DFT results

| formula | space group | system | method | remark | substitutional energy [eV] |
|---|---|---|---|---|---|
| IrSn | P-3m1 | Ta substituting for Sn, 1 in 18 | HSE06 | - | -0.04 |
| YbBi2O4I | P4/mmm, No. 123 | substitutional N impurity at the O site (N_O), 1-in-16 replacement | GGA-PBEsol | doubtful: two programs disagree under PBEsol | 4.54 |
| Ba5Ga5Sn | P-6m2, No. 187 | substitutional Pb impurity at the Sn site (Pb_Sn), 1-in-4 replacement | HSE06 | - | 0.10 |
| La4RuSn | C2/c, No. 15 | substitutional Sr impurity at the La site (Sr_La) (next to 8 La, 2 Ru and 2 Sn), 1-in-16 replacement | HSE06 | doubtful: it includes the strain energy of another functional's geometry | 0.40 |
| beta-PbO2 | P4_2/mnm, No. 136 | substitutional H impurity at the O site (H_O), 1-in-16 replacement | r²SCAN | - | 2.19 |
| NbS | P-3m1, No. 164 | substitutional Pb impurity at the Nb site (Pb_Nb), 1-in-18 replacement | rMS-RPBEl | doubtful: it includes the strain energy of another functional's geometry | 3.56 |
| A15 V3Al | - | substitutional Ti impurity at the Al site (Ti_Al), 1-in-8 replacement | HSE06 | doubtful: it includes the strain energy of another functional's geometry | 0.84 |
| TiTe2 | P63mc | S substituting for Te (site 1 of 2), 1 in 16 | rev-vdW-DF2 | doubtful: it includes the strain energy of another functional's geometry | -1.08 |